r2SCAN+rVV10 predicts that a Ti$_{i}^{×}$ center in CaMg$_2$Ti$_2$O$_7$ in Imm2, orthorhombic (24-atom supercell, elemental reference states) has an E$_{form}$ of 1.02 eV.

DFT-LDA gives an Au$_{Pt}^{×}$ center (site 2 of 3) in Mg$_2$Pt$_5$Au in Pbam, orthorhombic (32-atom supercell, elemental reference states) (remark: doubtful: it includes the strain energy of another functional's geometry) an E$_{form}$ of 0.05 eV.

PET-OMat-S (machine-learned potential) gives a P$_{In}^{×}$ center in In$_2$Ga$_2$P$_3$As in Amm2, orthorhombic (32-atom supercell, elemental reference states) an E$_{form}$ of 2.04 eV.

r2SCAN meta-GGA gives a V$_{Cs}^{×}$ center in CsNaHgTe$_2$ in C2/m, monoclinic (30-atom supercell, elemental reference states) an E$_{form}$ of 3.67 eV.

r2SCAN+D3(BJ)-ATM gives a neutral C vacancy (site 2 of 3) in Ti4VAl2C3 in R3m (40-atom cell, from the pure elements) an E$_{form}$ of 2.60 eV.

r2SCAN+SOC gives an Au$_{Ag}^{×}$ center (11-fold site) in Au$_4$Ag$_7$ in P-6m2, hexagonal (33-atom host supercell, Au-rich regime) (remark: doubtful: it includes the strain energy of another functional's geometry) an E$_{form}$ of -0.02 eV.

MACE-MPA-0 (machine-learned potential) gives a Si$_{Pt}^{×}$ center (site 2 of 3) in Y$_2$Pt$_4$Ge$_3$Si in P-4m2, tetragonal (30-atom supercell, elemental reference states) an E$_{form}$ of 1.24 eV.

PET-OMat-S (machine-learned potential) gives a Zn$_{Cd}^{×}$ center in ordered Cd$_{0.25}$Zn$_{0.75}$Te in P1, triclinic (32-atom supercell, elemental reference states) an E$_{form}$ of -0.07 eV.

DFT (PBEsol) gives a Cl$_{At}^{×}$ center in La$_2$Cl$_5$At in Pm, monoclinic (32-atom supercell, elemental reference states) an E$_{form}$ of -1.36 eV.

r2SCAN meta-GGA predicts that a V$_{Y}^{×}$ center in YZrSb in I4/mmm, tetragonal (30-atom supercell, elemental reference states) has an E$_{form}$ of 2.73 eV.

r2SCAN meta-GGA predicts that a V$_{P}^{×}$ center in Sc$_7$P$_3$ in P6$_3$mc, hexagonal (40-atom host supercell, Sc-rich regime) has an E$_{form}$ of 0.71 eV.

HSE06 hybrid DFT predicts that a neutral Au vacancy in Sc4AuSe3 in P2/c (32-atom cell, from the pure elements) (remark: doubtful: it includes the strain energy of another functional's geometry) has an E$_{form}$ of 1.94 eV.